Computed values

Within rVV10, TaMgI4 (space group No. 166) is found to have an E_f of -0.74 eV per atom. V2AlC MAX phase (space group P63/mmc) (-1% biaxial strain in the (10-10) plane) was studied in DFT (r2SCAN), where its volume equals 11.6 Å^3/atom.